Computed values

We ran r2SCAN on Hf₂Nb₂WC₅ (R3m, #160) (+1.6% biaxial strain in the (0001) plane) and found that its electronic DOS in a window of about ±0.2 eV centered on the Fermi energy is 0.262 states/eV per atom, its E_strained − E_unstrained is 11.01 meV atom⁻¹ and its average of the two in-plane principal stresses (tension taken as positive) is 9.270 GPa.
When K2PdH6 (Fm-3m) is calculated with WC, the bulk modulus B is 16 GPa.